1. Ti3Nb3C2 (space group Pmm2, No. 25): HSE06 (remark: doubtful: it includes the strain energy of another functional's geometry) excess enthalpy over a mechanical mixture of Pmmn Nb3C and Pmmn Ti3C 20.18 meV atom⁻¹